DFT-r2SCAN gives Br on the O site in ferroelectric lithium tantalate a nearest-neighbour Br–O distance, charge state +5 of 1.92 angstrom, an off-center displacement of Br (charge state +5) of 1.75 angstrom, a nearest-neighbour Br–O distance, charge state +3 of 1.83 angstrom, an off-center displacement of Br (charge state +3) of 0.77 angstrom, a nearest-neighbour Br–Li distance, charge state +1 of 2.27 angstrom and an off-center displacement of Br (charge state +1) of 0.43 angstrom.